When wurtzite AlN with La on 16.7% of the cation sites ((0001) film at -3% biaxial strain, one quasi-random Al40La8N48 cell) is calculated with r²SCAN+rVV10 (remark: the same calculation in HSE06 missed its lab check), the calculated band gap Eg (counting any defect levels) is 2.81 eV.